Computed values

a cubic Laves phase Al2Y(110) slab was studied in r²SCAN, where its specific surface energy equals 1.42 J/m². Within HSE, CdGaON (space group Pca21) is found to have a theoretical band gap of 1.65 eV. Within HSE, triclinic Al10Sr5Si14O48 (space group P1, #1) is found to have a theoretical E_g (direct) of 6.19 eV, a theoretical SOC-corrected band gap of 6.19 eV, a ρ of 2.93 g cm⁻³ and an energy relative to the most stable decomposition products of 34 meV atom⁻¹. Zn2P2S6 (space group R-3) was studied in r2SCAN+rVV10, where its G-modulus equals 20 GPa and its Young's modulus equals 51 GPa. Within r²SCAN, a rhombohedral AlInZnO4(10-14) slab (space group R3m, #160) is found to have a specific surface energy of 1.39 J/m². Within the study of doping limits (r2SCAN, against HSE06's band edges), monoclinic Y2O5Te (space group P21/c, #14) is found to have an E_C − E_F at the n-type doping limit of 1.62 eV and a Fermi-level limit for hole doping, measured upward from the top of the valence band of 2.31 eV. tetragonal ZnNi8 (space group I4/mmm, #139) was studied in r²SCAN, where its ρ equals 9.22 g cm⁻³, its energy relative to the most stable decomposition products equals 22 meV atom⁻¹, its cohesive energy E_c equals 4.33 eV/atom and its electronic DOS g(E_F) equals 1.10 per eV per atom. Within r²SCAN, hexagonal Ni4CoY (space group P-6m2, #187) (remark: the magnetic order is undecided) is found to have a site magnetic moment (max.) of 1.74 μ_B, a volume magnetization μ_0M of 0.46 T, a magnitude of the spin polarization at the Fermi level of 67 % and an energy of the lowest non-ferromagnetic order relative to the ferromagnetic state of 0.0 meV per magnetic atom.